Simulation summary

With ωB97M-V//ωB97X-D3(BJ), we obtain for gaseous Ir(CH3O)Cl2 (remark: a ground state's spin is unsure) a ground-state spin multiplicity of 1. With r2SCAN+rVV10, we obtain for graphene with an adsorbed Ni_5 cluster (lowest total energy among the structures sampled, no cluster-surface reaction) (remark: this method missed its lab check) a binding energy per atom against isolated adatoms (positive if bound) of 1.32 eV, an energy to detach one atom as an isolated adatom of 1.49 eV, an energy per atom relative to the bulk metal of 2.34 eV, a binding energy per atom against free atoms (positive if bound) of 2.51 eV and an energy to split into adsorbed clusters of 3 and 2 atoms of 2.06 eV. With ωB97M-V//ωB97X-D3(BJ), we obtain for gaseous Cu(OH)(dmap) (name: (1-dimethylamino-2-propoxo)(hydroxo)copper) (remark: not checked against measurements) a vertical ionization energy of 8.53 eV. With r2SCAN with semicore states, we obtain for a Ga atom (bonded to 4 O at 1.80 to 1.87 Å) (the lower in coupling of 2 such) in amorphous In-Ga-Zn oxide (In:Ga:Zn = 1:3:2) (defect-free, quenched sample 7) (remark: such values missed their lab check; a learned potential made the glass) a quadrupole coupling C_Q of ⁷¹Ga of -12.8 MHz. With r²SCAN, we obtain for a Ga atom (bonded to 6 O; 3.69 Å from the defect) at an O vacancy (charge 0; the missing O was bonded to 3 Ga; nearest metals Ga at 1.5 Å, Ga at 1.7 Å, Ga at 2.3 Å, Ga at 3.1 Å and Zn at 3.1 Å) in amorphous 1:4:1 indium-gallium-zinc oxide (remark: not checked against measurements; a learned potential made the glass; with the core hole its sign may differ) an initial-state Ga 1s binding-energy shift (relative to its element's mean in the defect-free film) of -0.45 eV and an initial-state Ga 1s binding-energy shift (relative to the same atom without the defect) of 0.06 eV. Calculations on the elementary step *SiHCl3 → *SiCl3 + *H on the Si/Ti-terminated (131) facet of TiSi2 (C54 structure, a < b < c) with rev-vdW-DF2 (remark: further bonds break past the saddle) yield a Si-H distance in the transition state (breaking bond) of 1.65 Å, a magnitude of the transition state's imaginary frequency (rigid slab) of 386 cm-1, a net Bader charge on the adsorbate in the transition state of -0.44 e and a zero-point correction to the forward barrier of -0.11 eV. Calculations on the gas-phase oxidative addition Rh(C2H4)(acac) + H2O → RhH(C2H4)(acac)(OH) (acac: acetylacetonate) with PW6B95-D3(BJ)//ωB97X-D3(BJ) (remark: the same calculation in ωB97M-V missed its lab check on activation energies) yield an activation enthalpy at 298 K (from separated reactants, singlet path) of 15.9 kJ/mol. Calculations on GaNb4S8 (F-43m) (r2SCAN structure) with r2SCAN + spin-orbit coupling + Boltzmann transport with a constant mean free path (remark: not checked against measurements) yield a transverse orbital magnetoresistance Δρ/ρ (averaged over three axes, with field times mean free path at 100 T nm) of 0.81 %, a transverse orbital magnetoresistance Δρ/ρ (averaged over three axes, with field times mean free path at 1000 T nm) of 28 %, a longitudinal orbital magnetoresistance Δρ/ρ (averaged over three axes, with field times mean free path at 100 T nm) of 0.14 % and a longitudinal orbital magnetoresistance Δρ/ρ (averaged over three axes, with field times mean free path at 1000 T nm) of 2.2 %. With ωB97X-D3(BJ), we obtain for the entrance-channel complex of the gas-phase WOCl4 + N2H4 → WO(NH2NH)Cl3 + HCl protolysis (spin-zero state) a W-Cl distance (bond that the reaction breaks) of 2.31 Å, a W-Cl Mayer bond order (bond that the reaction breaks) of 1.05, a H-N distance (bond that the reaction breaks) of 1.02 Å, a H-N Mayer bond order (bond that the reaction breaks) of 0.98, a W-N distance (bond that the reaction forms) of 2.41 Å and a W-N Mayer bond order (bond that the reaction forms) of 0.41. With rev-vdW-DF2, we obtain for BHOC(CF3)(CHC(CF3)(O)) adsorbed on the Ru(0001) surface (remark: some starts fell apart, so it may be short-lived) a net Bader charge on the adsorbate of -1.06 e, a work function change on adsorption (one adsorbate per 1.59 nm²) of 0.21 eV and a highest harmonic wavenumber of the adsorbate of 3067 cm-1. Calculations on an Al atom (bonded to 3 Cl, and to 2 O of the surface) of intact adsorbed AlCl3 on bare amorphous InGaZnO4 (coverage 0.86 per nm²) with r2SCAN+rVV10 (remark: one small patch, and a learned potential made the glass) yield a shortest bond length Al-Cl of 2.16 Å, a longest bond length Al-Cl of 2.43 Å, a shortest bond length Al-O (to the surface) of 1.82 Å, a longest bond length Al-O (to the surface) of 1.85 Å and a height above the adsorbate-free surface's top heavy atom of 0.0 Å. With r2SCAN + spin-orbit coupling, we obtain for Y2Ni12As7 (P-6) (r2SCAN structure) a ballistic conductance per area (across the (0001) plane) of 0.400 ×10¹⁵ S/m², a ballistic conductance per area (across the (10-10) plane) of 0.178 ×10¹⁵ S/m², a ballistic conductance per area (across the (11-20) plane) of 0.178 ×10¹⁵ S/m² and a ballistic conductance per area (across the (10-11) plane) of 0.377 ×10¹⁵ S/m². With r2SCAN+rVV10, we obtain for polar orthorhombic (Pca21) HfO2 ((001) growth plane, -1% biaxial strain) a volume per cation site of 32.65 Å³, a mean polar displacement of the anions from their fluorite sites of 0.294 Å and a mean in-plane stress (positive if tensile) of -5.1 GPa. With r2SCAN with semicore states, we obtain for an O atom (bonded to 3 In at 2.11 to 2.15 Å) in In2O3 with an amorphous structure (sample 4, generated by quenching, no defect introduced) (remark: such values missed their lab check; a learned potential made the glass) a quadrupole coupling C_Q of ¹⁷O of 5.52 MHz. Calculations on the reaction OctPO3H2 → C8H18O3P* + H* (by O-H scission, opening one of the surface's Si-O bonds; OctPO3H2 = octylphosphonic acid) on a-SiO2 with an OH site density of 4.1 sites/nm² (2.90 nm² supercell) with rev-vdW-DF2//r2SCAN+rVV10 (remark: r2SCAN+rVV10 missed its lab check on barriers; a lower path may exist; one patch of a glass that a learned potential made; the slab has a lower form) yield an activation barrier (from the adsorbed state) of 0.81 eV and a transition-state energy (relative to the separated reactants) of -0.88 eV. Calculations on the reaction P2* → 2 P* on Si-terminated TaSi2(10-12) with harmonic transition-state theory on RPBE//rev-vdW-DF2 yield a log10 of the backward rate constant in s⁻¹ (300 °C, per site at unit coverages) of 5.9. Calculations on Sc-doped monoclinic HfO2 (P21/c) with Sc on 6.25% of cation sites and charge-compensating vacancies on 1.56% of O sites (relaxed lattice parameters and positions (zero stress), one Hf30Sc2O63 SQS, no configurational averaging) with HSE06 on r2SCAN+rVV10 geometries (remark: not checked against measurements) yield an energy relative to the polar Pca21 phase of -70.4 meV per formula unit. Calculations on a C atom (bonded to H and 2 C; one of 2 alike) of intact adsorbed Pt(MeCp)Me3 on bare RuAl(110) (coverage 1.00 per nm²) with r2SCAN ΔSCF on r2SCAN+rVV10 geometries (remark: not checked against measurements; partly dissociated, with a bond stretched by over 18%; at best metastable, as a reacted form is lower) yield a core-level C 1s binding-energy shift (relative to C bonded to H, 2 C and Pt in gaseous Pt(MeCp)Me3, 1.42, 1.43 and 2.33 Å from its heavy neighbours, after adding the adsorbate-free surface's work function) of -1.71 eV, an initial-state part of the C 1s shift (relative to C bonded to H, 2 C and Pt in gaseous Pt(MeCp)Me3, 1.42, 1.43 and 2.33 Å from its heavy neighbours, after adding the adsorbate-free surface's work function) of 0.56 eV and a final-state (screening) part of the C 1s shift (relative to C bonded to H, 2 C and Pt in gaseous Pt(MeCp)Me3, 1.42, 1.43 and 2.33 Å from its heavy neighbours, after adding the adsorbate-free surface's work function) of -2.27 eV. With transition-state theory on HSE06-D3(BJ)//r2SCAN+rVV10, we obtain for the etch step (*Si)SiBr3 + HCl(g) → *SiH + SiBr3Cl(g) (HCl breaking the last Si-Si back bond) on (111) surface of silicon with every outermost atom terminated by a single hydrogen atom (1.15 nm² surface cell) (remark: r2SCAN+rVV10 missed its lab check on barriers) a log10 of the rate of crossing the barrier in s⁻¹ (from the gas at 1 Torr, per free site, 25 °C) of -32.6, a log10 of the rate of crossing the barrier in s⁻¹ (from the gas at 1 Torr, per free site, 250 °C) of -17.4, a log10 of the rate of crossing the barrier in s⁻¹ (from the gas at 1 Torr, per free site, 600 °C) of -9.2, a log10 of the rate constant of crossing the barrier in s⁻¹ (from the adsorbed state, 25 °C) of -27.4 and a log10 of the rate constant of crossing the barrier in s⁻¹ (from the adsorbed state, 250 °C) of -10.7. With r2SCAN+rVV10, we obtain for Al_i in 2H-molybdenum diselenide a Bader charge of the Al atom (defect charge +2) of 2.05 e and a Bader charge of the Al atom (defect charge +1) of 1.87 e. With HSE06+D3(BJ)//r2SCAN+rVV10, we obtain for a single Mn adatom on clean Ge(100)-p(2×2) with buckled dimers (allowing chemical reaction with the surface) (remark: the same calculation in r2SCAN+rVV10 missed its lab check; an atom lies within the surface; it reacts with the surface, and a lower structure may well be missing) a binding energy against the free atom (positive if bound) of 2.41 eV. With PBEsol on HSE06 geometries, we obtain for the P_Si–C_i center in 4H-silicon carbide (4H, charge state 0, S = 1/2, hexagonal Si site, approximately Cs symmetry) a net spin on all the C atoms of 0.78 electrons, a net spin on all the P atoms of 0.04 electrons and a net spin on all the Si atoms of 0.19 electrons. With LAK on r2SCAN geometries, we obtain for an In atom (bonded to 6 O; 3.51 Å from the defect) at an O vacancy (charge 0; the missing O was bonded to 1 In and 2 Ga; nearest metals In at 1.4 Å, Ga at 2.0 Å, Ga at 2.5 Å, Zn at 3.5 Å and Ga at 3.5 Å) in amorphous In-Ga-Zn oxide (In:Ga:Zn = 2:3:1) (remark: such values missed their lab check, which had only other elements; a learned potential made the glass) a quadrupole coupling C_Q of ¹¹⁵In of 117 MHz. Calculations on the gas-phase reaction TeH(OSiMe3) → TeH + OSiMe3 with a collision-limit estimate on ωB97M(2)//PBE0-D3(BJ) (remark: not checked against measurements; spin-orbit coupling is treated only roughly) yield a log10 of an upper bound on the high-pressure rate constant in s⁻¹ (200 °C) of -11.9, a log10 of an upper bound on the high-pressure rate constant in s⁻¹ (300 °C) of -6.8 and a log10 of an upper bound on the high-pressure rate constant in s⁻¹ (400 °C) of -3.2. With r2SCAN+rVV10, we obtain for a shorted capacitor of tetragonal (P4mm) PbTiO3 (001) between Pt(001) electrodes (25 cation planes thick, ending in TiO2, fcc Pt strained to fit the film, abrupt single-domain model, planes counted from the interface that the polarization points away from) (remark: not checked against measurements) a density of states at the Fermi level in cation plane 13 of 1.1e-08 per eV per cation, a density of states at the Fermi level in cation plane 14 of 2.1e-09 per eV per cation, a density of states at the Fermi level in cation plane 15 of 1.3e-07 per eV per cation, a density of states at the Fermi level in cation plane 16 of 3.5e-08 per eV per cation, a density of states at the Fermi level in cation plane 17 of 2.2e-06 per eV per cation and a density of states at the Fermi level in cation plane 18 of 7.3e-07 per eV per cation. Calculations on the gas-phase dissociative ionization e⁻ + FeBr2(CO)2 → FeBr(CO)2 + Br⁺ + 2 e⁻ with ωB97M-V//ωB97X-D3(BJ) (remark: not checked against measurements; a ground state's spin is unsure) yield a thermochemical threshold energy at 0 K of 14.48 eV. With scalar-relativistic Hartree-Fock, we obtain for the N + Si system (two neutral atoms in free space) (zero of energy at infinitely separated atoms, lowest electronic state obtained) (remark: not checked against measurements; the basis may hold a barely bound electron too tightly) an interaction energy (0.15 Å apart) of 3894.2 eV. With HSE06 (partly with r2SCAN force constants) + T-matrix and Boltzmann transport, we obtain for P on O's site in alpha-Ga2O3 (R-3c) (charge -1, no free-carrier scattering, 1e20 defects/cm³) (remark: the same calculation in r2SCAN missed its lab check on dopants that give free carriers; the defect's scattering is probably a little low) a mean phonon-defect scattering rate (1.5 THz) of 8.4 ns⁻¹, a mean phonon-defect scattering rate (2 THz) of 58 ns⁻¹, a mean phonon-defect scattering rate (3 THz) of 190 ns⁻¹, a mean phonon-defect scattering rate (4 THz) of 130 ns⁻¹, a mean phonon-defect scattering rate (6 THz) of 130 ns⁻¹ and a mean phonon-defect scattering rate (8 THz) of 170 ns⁻¹. With PW6B95-D3(BJ)//ωB97X-D3(BJ), we obtain for the bimolecular gas-phase insertion step SiH2 + HfI4 → Hf(SiH2I)I3 (remark: the same calculation in ωB97M-V missed its lab check on transition metals' reaction enthalpies; the bond is only partly broken in the product) a reaction enthalpy at 298 K of -157.8 kJ/mol. With r²SCAN, we obtain for the C_B–H_i center in BN (boron nitride) (F-43m, No. 216) (charge-state-specific ground-state geometry) (remark: not checked against measurements) a transition level above valence band (0/-2) of 4.91 eV, a pressure coefficient of the transition level's height above the valence band (0/-2) of 19 meV/GPa and a pressure coefficient of the transition level's depth below the conduction band (0/-2) of -15 meV/GPa. With harmonic transition-state theory on r2SCAN+rVV10//rev-vdW-DF2, we obtain for the reaction Al(CH3CH(CH2)CH3)3* → Al(CH3CH(CH2)CH3)2* + CH3CH(CH2)CH3* on Al-terminated Al3Ta(110) (remark: the same calculation in rev-vdW-DF2 missed its lab check on barriers) a log10 of the forward rate constant in s⁻¹ (200 °C) of 12.1, a log10 of the forward rate constant in s⁻¹ (300 °C) of 12.2, a log10 of the forward rate constant in s⁻¹ (400 °C) of 12.2, a log10 of the backward rate constant in s⁻¹ (300 °C, per site at unit coverages) of 9.0 and a log10 of the reaction probability per collision from the gas (300 °C) of 0.0. With LDA on r2SCAN+rVV10 geometries, we obtain for an unsupported w-AlN(0001) film (P6_3mc, 6 cation layers) (2×2 cell, adsorbates: NH2⁻ (positive face) and H⁺ (negative face), coverage 3 per 33 Å² on each face) (remark: not checked against measurements; sensitive to the arrangement of H) a vacuum level at the polarization's positive face minus that at its negative face of 1.46 eV.